Computed values

We ran PBEsol on corundum-type diindium trioxide [R-3c] (under biaxial strain of -0.75% in the (11-20) plane) and found that its lowest zone-center optical phonon frequency (negative if imaginary) is 122.9 cm⁻¹. When BaSrAl4S4Se4 [C222] (external pressure of 2 GPa) is calculated with PBEsol, the lowest zone-center optical phonon frequency (negative if imaginary) is 33.95 cm⁻¹, the mean electronic dielectric constant ε_∞ is 5.359 and the long-wavelength refractive index n_∞ averaged over polarisation directions is 2.315.